Calculated properties

* Ag1 Te2 Y1 [No. 164]: PET-MAD-S 1.6 (machine-learned potential) lowest optical phonon at the zone centre (negative if imaginary) 47.06 cm⁻¹